Computed values

compound; case; functional; remark; E_ads of the molecule (negative = bound) [eV]
methylated a-SiO2 representing SiOCH, with surface densities of 2.8 nm⁻² for Si-CH3 and 1.4 nm⁻² for OH; methoxytrimethylsilane adsorbed, in-plane cell area 1.45 nm²; HSE06-D3(BJ)//r²SCAN+rVV10; "not checked against measurements; one patch of a glass that a learned potential made; the slab may have a lower form"; -0.97